compound	symmetry	case	theory	calculated Eg (direct) [eV]	expt.
layered Cs3Sb2I9	-	geometry optimized at the r²SCAN+rVV10 level	HSE	1.87	-
K2FeGe3Se8	No. 4	geometry optimized at the r²SCAN+rVV10 level	r2SCAN0	3.16	band gap 1.95 eV (monoclinic)